Calculated properties

[r²SCAN shifted to the HSE06 gap] tetragonal Rb₂ClF₆ (space group I4/mmm, No. 139): refractive index perpendicular to the c axis at 589 nm = 1.63, nc(589 nm) = 3.74
[r²SCAN+U shifted to the HSE06 gap] CrSiF6 (space group P-1): index of refraction at 60° to the b-axis for a wavelength of 589 nm = 1.42, index of refraction at 30° to the b-axis for a wavelength of 589 nm = 1.43, RI at 589 nm (31° from the c axis) = 1.43
[r²SCAN+rVV10 shifted to the HSE06 gap] monoclinic Zn₂AgNaBr₆ (space group C2/c, No. 15): RI at 589 nm (9° from the c axis) = 1.91, n (E ∥ b, λ = 589 nm) = 1.93, RI at 589 nm (almost normal to the bc plane) = 1.94
[r²SCAN shifted to the HSE06 gap] monoclinic potassium trivanadate (space group P2₁/m, No. 11): RI at 589 nm (7° from the c axis) = 2.10, n (E ∥ b, λ = 589 nm) = 2.29, RI at 589 nm (almost normal to the bc plane) = 2.32
[r²SCAN+rVV10 shifted to the HSE06 gap] tetragonal NpRb₂Br₂Cl₄ (space group I4/mmm, No. 139): refractive index perpendicular to the c axis at 589 nm = 1.76, nc(589 nm) = 1.79
[r²SCAN shifted to the HSE06 gap] orthorhombic strontium dihydroxide (space group Pnma, No. 62): refractive index for 589 nm light polarised parallel to the a-axis = 1.61, n (E ∥ b, λ = 589 nm) = 1.61, nc(589 nm) = 1.62 [observed: refractive index 1.61 (at 589 nm, greatest principal value)]
[r²SCAN shifted to the HSE06 gap] monoclinic zirconium(IV) molybdate (space group C2/c, No. 15): RI at 589 nm (19° from the c axis) = 2.15, n (E ∥ b, λ = 589 nm) = 2.28, refractive index at 589 nm in a direction 14° from the a axis = 2.33
[r²SCAN shifted to the HSE06 gap] triclinic RbPuAs₂O₈ (space group P1̄, No. 2): refractive index at 589 nm in a direction 31° from the a axis = 1.85, index of refraction at 22° to the b-axis for a wavelength of 589 nm = 1.89, RI at 589 nm (45° from the c axis) = 1.92
[r²SCAN shifted to the HSE06 gap] hexagonal IrRuBa₃LiO₉ (space group P6₃mc, No. 186): refractive index perpendicular to the c axis at 589 nm = 2.92, nc(589 nm) = 4.28
[r²SCAN+rVV10 shifted to the HSE06 gap] triclinic C₇H₉AuN₄S₂ (space group P1̄, No. 2): index of refraction at 30° to the b-axis for a wavelength of 589 nm = 1.73, RI at 589 nm (56° from the c axis) = 1.99, RI at 589 nm (37° from the c axis) = 2.04
[r²SCAN+U shifted to the HSE06 gap] trigonal NpNiErO₆ (space group P3̄1c, No. 163): refractive index perpendicular to the c axis at 589 nm = 2.39, nc(589 nm) = 2.23
[r²SCAN+rVV10 shifted to the HSE06 gap] monoclinic SnIn₄S₇ (space group Pc, No. 7): refractive index for 589 nm light polarised parallel to the a-axis = 2.50, n (E ∥ b, λ = 589 nm) = 2.51, n(589 nm, E ⊥ ab) = 2.59
[r²SCAN shifted to the HSE06 gap] LiY(CN2)2 (space group Pbcn): refractive index for 589 nm light polarised parallel to the a-axis = 2.42, n (E ∥ b, λ = 589 nm) = 1.71, nc(589 nm) = 1.71
[r²SCAN+rVV10 shifted to the HSE06 gap] monoclinic AcLa₂K₃Se₆ (space group C2/m, No. 12): n(589 nm, E ⊥ ab) = 2.25, n (E ∥ b, λ = 589 nm) = 2.41, refractive index for 589 nm light polarised parallel to the a-axis = 2.41
[r²SCAN+U shifted to the HSE06 gap] monoclinic Mn₃O₄F₂ (space group Cm, No. 8): refractive index (589 nm, nearly ⊥ ab plane) = 2.57, n (E ∥ b, λ = 589 nm) = 2.60, refractive index at 589 nm in a direction 3° from the a axis = 2.88
[r²SCAN shifted to the HSE06 gap] Ca3MoN4 (space group Pnma): refractive index for 589 nm light polarised parallel to the a-axis = 2.62, n (E ∥ b, λ = 589 nm) = 2.57, nc(589 nm) = 2.62